crystal & space group & case & method & remark & surface energy γ [J m-2] \\
\hline
Y6Mg3O2N2Se6F2 & P-1 & (1-22) surface & r²SCAN+rVV10 & - & 0.76 \\
rhombohedral LiTa$_3$C$_2$S$_2$ & R$\bar{3}$m & (0001) facet & r2SCAN & - & 0.75 \\
GeSb2Br2 & P-3m1 & (0001) surface & r²SCAN+rVV10 & - & 0.12 \\
cubic Cd$_2$Ta$_2$O$_7$ & Fd$\bar{3}$m & (331) facet & r²SCAN+U & - & 1.41 \\
hexagonal Mg$_3$Pt$_3$Au$_2$B & P$\bar{6}$2m & (10$\bar{1}$1) facet & r2SCAN & - & 1.28 \\
rhombohedral BaPbTe$_2$ & R$\bar{3}$m & (10$\bar{1}$7) facet & r²SCAN+rVV10 & - & 0.40 \\
RuIr2Zn9 & P-3m1 & (01-11) surface & r2SCAN & - & 1.18 \\
orthorhombic YRhO$_3$ & Pnma & (011) facet & r2SCAN & - & 2.02 \\
rhombohedral MgZrAs$_2$ & R$\bar{3}$m & (10$\bar{1}$7) facet & r2SCAN & - & 0.72 \\
monoclinic Sb$_3$Te$_2$S$_2$ & C2/m & (001) facet & r²SCAN+rVV10 & perhaps lowered by a distortion & 0.19 \\
orthorhombic Cs$_{15}$NaPd$_8$I$_{16}$Cl$_{32}$ & Imm2 & (112) facet & r2SCAN & - & 0.12 \\
monoclinic In$_4$SbAsP$_2$ & C2 & (30$\bar{2}$) facet & r²SCAN+rVV10 & - & 0.71 \\